Calculated properties

gaseous C2H⁻ (singlet, anion of: ethynyl radical) was studied in ωB97X-D3(BJ), where its Hirshfeld charge on the C atom that bears no H equals -0.60 e and its Hirshfeld charge on the CH group equals -0.40 e.